Calculated properties

| Crystal | Symmetry | Functional | Remark | Result |
|---|---|---|---|---|
| La3BiO6 | Ia-3 | DFT-HSE06 | - | calculated smallest valence-to-conduction band separation at the same k-point 3.65 eV |
| Mg2CdS3 | Cmc21 | DFT-HSE06 | - | calculated smallest valence-to-conduction band separation at the same k-point 3.74 eV; bandgap calculated with spin–orbit coupling (SOC) 3.72 eV |
| Cu2SiSe3 | Cc | DFT-HSE06 | - | calculated smallest valence-to-conduction band separation at the same k-point 1.45 eV |
| BeGeP2 | I-42d | DFT-HSE06 | - | calculated smallest valence-to-conduction band separation at the same k-point 1.90 eV; mass density 3.43 g/cc; signed distance to the hull of all other phases (positive above) -39 meV/atom |
| Cs4Mg3Cl10 | I4/mmm | DFT-HSE06 | - | calculated smallest valence-to-conduction band separation at the same k-point 6.08 eV |
| BiAlTeO6 | P312 | DFT-PBEsol | - | calculated smallest valence-to-conduction band separation at the same k-point 2.62 eV |
| NaTbSi2O6 | P-1 | DFT-HSE06 | 4f levels left out | calculated smallest valence-to-conduction band separation at the same k-point 6.05 eV |
| Sb3AsS6 | R3m | DFT-HSE06 | - | calculated smallest valence-to-conduction band separation at the same k-point 0.62 eV; bandgap calculated with spin–orbit coupling (SOC) 0.57 eV |